compound	symmetry	case	theory	result
monoclinic Cd₂Si₂AsP₃	C2	(100) face, a half layer of P termination above CdSi, from the bulk band edges	r²SCAN	VBM depth below vacuum 5.75 eV
LaMg3Rh	P21/m	(001) surface, ending in Mg over 2 Mg	r²SCAN	E_vac − EF 3.66 eV
tetragonal InMg₂AgS₄	I-42m	(101) face, a half layer of Ag termination above S, from the bulk band edges	HSE	VBM depth below vacuum 6.71 eV
BaLaCuS3	Pnma	(101) surface, ending in Ba over S, S and S, from the bulk band edges	r²SCAN	CBM depth below vacuum 1.67 eV
3C-SiC	F-43m	C on Si's site next to O on C's site	r²SCAN	(1+/2+) defect level above the top of the valence band 0.88 eV
tetragonal GaCd₂AgSe₄	I-42m	substitutional In on the Cd site, at the allowed chemical potentials that minimize its formation energy	r²SCAN+rVV10 with HSE06 band edges	formation energy at the VBM for charge state +1 -0.71 eV; formation energy at the VBM for charge state 0 0.72 eV
tetragonal yttrium tantalate	I4₁/a	(001) face, 2 O termination above YTa, from the bulk band edges	r²SCAN	VBM depth below vacuum 7.84 eV
D022 niobium trialuminide	I4/mmm	(001) face, NbAl termination above 2 Al	r²SCAN	E_vac − EF 4.55 eV